Calculated properties

BaPdZnAl (space group R3m), neutral Pd-on-Zn antisite, 32-atom cell, from the pure elements
functional: r²SCAN+SOC
energy of formation: -0.51 eV

MgRbH<sub>2</sub>F (space group P4/mmm, no. 123), neutral H self-interstitial, 40-site supercell
functional: AM05
computed widest band gap in the vicinity of the Fermi level: 2.623 eV
computed highest occupied to lowest unoccupied eigenvalue gap: 0.000 eV

MoMgN<sub>2</sub> (space group P6<sub>3</sub>/mmc, no. 194), Mo-site Fe, substituted fraction x = 1/8
functional: r²SCAN
remark: doubtful: the moment doesn't fit the electron count, so bands are partly filled on this k-mesh
net spin magnetization integrated over the cell: 2.12 μ_B
largest on-site spin moment: 3.172 μ_B

Ni2AuAgSn4 (space group C2/m)
functional: LDA
remark: doubtful: it includes the strain energy of another functional's geometry
E<sub>form</sub>: -0.12 eV/atom

HfAsO<sub>4</sub>F (space group C2/m, no. 12), neutral As self-interstitial, 28-site supercell
functional: GAM
net spin magnetization integrated over the cell: 1 μ_B
largest on-site spin moment: 0.229 μ_B

MoTaN (space group P4/nmm, no. 129)
functional: AM05
D(E) averaged from about 0.4 eV below to about 0.4 eV above E<sub>F</sub>: 0.287 states/eV per atom

Zr2ZnSi (space group Amm2), neutral Si vacancy, 28-atom cell
functional: HSE06
D(E) averaged from about 0.4 eV below to about 0.4 eV above E<sub>F</sub>: 0.556 states/eV per atom

Pd2Au2Al (space group I4/mmm)
functional: r²SCAN+D3(BJ)
D(E) averaged from about 0.4 eV below to about 0.4 eV above E<sub>F</sub>: 0.289 states/eV per atom

AgBSe2 (space group P1), Sb substituting for Se (site 2 of 4), 1 in 16
functional: GGA-PBEsol
net spin magnetization integrated over the cell: 1 μ_B

GaZn<sub>2</sub>La<sub>3</sub> (space group Cmmm, no. 65)
functional: PET-OMAD-S (machine-learned potential)
remark: doubtful: it relaxed to a cell whose proportions differ from the given one's by over 8%
E<sub>form</sub>: -0.45 eV/atom

VZrN<sub>2</sub> (space group I4<sub>1</sub>/amd, no. 141), vanadium-site Co, substituted fraction x = 1/8
functional: MACE-MPA-0 (machine-learned potential)
remark: not the ground state
substitution energy E<sub>sub</sub>: 2.05 eV

HfTi4S10 (space group P-3m1), neutral S vacancy (site 5 of 5), 45-atom cell
functional: rVV10
D(E) averaged from about 0.4 eV below to about 0.4 eV above E<sub>F</sub>: 0.378 states/eV per atom